Sc3SnB (Pm-3m, #221) by DFT (r2SCAN) → density 4.37 g/cm3, decomposition energy (negative if stable) -11 meV atom⁻¹, cohesive energy per atom 4.99 eV/atom, N(E_F) 0.24 per eV per atom
HgBiAs (R3m, #160) by r²SCAN+rVV10 → net magnetization 0.0 μ_B/atom
ordered MgSe0.2S0.8 (I4/mmm, #139), temperature: 300, mass of: Se, mass: 32.1 by Boltzmann equation in PET-MAD, on a structure that the potential relaxed and DFT didn't, with Se's mass set to 32.1 → mean phonon thermal conductivity at 300 K from ML-potential Boltzmann transport with mass substitution on one element 8.74 W/mK, lattice thermal conductivity along the most conductive direction at 300 K from the Boltzmann transport equation (machine-learned potential, atomic mass of one element changed) 9.16 W/mK, smallest eigenvalue of κ_lat (MLIP, phonon BTE, T = 300 K, one element's mass altered) 7.90 W/mK, κ_lat anisotropy (max/min) at 300 K from the phonon BTE using an ML potential, with mass substitution on one element 1.16, mean lattice thermal conductivity κ_l at 300 K from Boltzmann transport using an ML potential, with all elements monoisotopic and one assigned a different mass 8.96 W/mK, average phonon linewidth-to-frequency ratio at 300 K from the Boltzmann transport equation using a machine-learned potential with the mass of one element altered 2.22 %
Tl2GeS3 (P-1) by DFT (r2SCAN) → G-modulus 7 GPa, E 19 GPa
Ba2Ni(OH)6 (P21/c, #14) by r²SCAN+U, with HSE06's ε∞ → static ε_r 12
PtCuGa4 (P4/mmm, #123) by Ziman's formula (on r²SCAN's electron-phonon coupling, with PBEsol's spin-orbit correction) → phonon-limited TCR at 300 K 0.350 % per K
CaMg2As2 (P-3m1, #164), temperature: 300, grain: 20, mass of: Ca, mass: 87.6 by Boltzmann equation in r²SCAN, with Ca's mass set to 87.6 → mean phonon thermal conductivity κ_ph for 20 nm grains at 300 K from the Boltzmann transport equation with r2SCAN force constants and an altered mass for one atomic species 2.48 W/mK
Y4MnSe7 (Cm, #8) by hybrid DFT (HSE06) → calculated band gap 1.4 eV
TbZrB4 (P6/mmm, #191) by DFT (r2SCAN) → E_f -0.9 eV/atom
ZnSiAsP (I212121), (211) surface by r²SCAN+rVV10 → surface energy 1.1 J m⁻²
gamma-Fe2WO6 by r²SCAN+U → bulk modulus 206 GPa
Ca2NiGaO5 (Ima2) by DFT (r2SCAN) → E_f -2.3 eV/atom
Gd3ScO6 (Cmc21, #36) by r²SCAN+rVV10 → E_f -3.8 eV/atom
CaLa2Bi2 (I4/mmm, #139) by DFT (r2SCAN) → net magnetization 0.0 μ_B/atom
Tl3SbS3 (R3m) by r²SCAN+rVV10 → net magnetization 0.0 μ_B/atom
AgCdAlTe3 (Cm, #8), wavelength: 540, thickness: 2000, diameter: 50, bias: 3, gap: HSE06, bands: semilocal by HSE06, with r²SCAN's spin-orbit correction → calculated photodiode E_g 1.21 eV
Ba4Nb2WO12 (R-3m, #166) by DFT (r2SCAN) → E_f -3.1 eV/atom
Zr6Co23 (Fm-3m, #225), (111) face by DFT (r2SCAN) → surface energy 2.5 J m⁻²
Sn2O3 (R-3) by hybrid DFT (HSE06) → calculated smallest direct gap 3.51 eV
Ce5Zr3O16 (C222, #21) by DFT (r2SCAN) → net magnetization 0.0 μ_B/atom
KNaGdNbO5 (P4/nmm, #129) by hybrid DFT (HSE06) (remark: without scattering by spins) → a-axis lattice thermal conductivity at 300 K (BTE, HSE06) 2.74 W/mK, b-axis lattice thermal conductivity at 300 K (HSE06, phonon BTE) 2.74 W/mK, lattice thermal cond. κ_latt ∥ c (T = 300 K, HSE06, Boltzmann eq.) 1.77 W/mK, Tr(κ_L)/3 of the isotope-pure crystal at 300 K from the phonon Boltzmann equation with HSE06 2.42 W/mK, largest principal value of the lattice thermal conductivity tensor at 300 K (HSE06, phonon BTE) 2.74 W/mK
YMg2Pd5 (I4/mmm, #139) by DFT (r2SCAN) → E_f -0.8 eV/atom
SmInS3 (Pnma, #62) by r²SCAN+rVV10 → G-modulus 42 GPa, E 109 GPa
C14 MgIr2, (11-22) face by DFT-PBEsol → work function 4.7 eV
MgGeTeO6 (P42nm, #102) by DFT (r2SCAN) → optical dielectric constant calculated with r2SCAN 3.89
TiSnO4 (I41md, #109), nonmagnetic calculation by DFT (r2SCAN) → E_f -2.5 eV/atom
Hf2Sn (Pnma, #62) by DFT (r2SCAN) → r.m.s. velocity on the Fermi surface 2.52 10⁵ m/s, a-axis plasma frequency 1.87 eV, Drude plasma frequency for E ∥ b 2.52 eV, ω_p (E ∥ c) 2.15 eV
Ti4GaSn (P-6m2, #187) by r²SCAN+rVV10, with independent particles → 193 nm k value of the film 2.17, thin-film refractive index (n) at λ = 193 nm 1.99
Ba3ThS7 (Imm2, #44) by r²SCAN+rVV10 → lattice thermal conductivity along the most conductive direction at 300 K (BTE, r2SCAN) 3.29 W/mK
K2CN2 (C2/m, #12) by hybrid DFT (HSE06) → calculated band gap 4.5 eV
pyrophanite (MnTiO3) (R-3) by DFT (r2SCAN) → net magnetization 0.0 μ_B/atom
NdScSi (I4/mmm, #139) by r²SCAN+rVV10 (remark: 4f moments left out) → maximum on-site magnetic moment 0.25 Bohr magnetons, μ_0M_s 0.16 T, spin polarization ratio at the Fermi energy (absolute value) 43 %, energy advantage of parallel spin alignment over the best alternative arrangement 13 meV per magnetic atom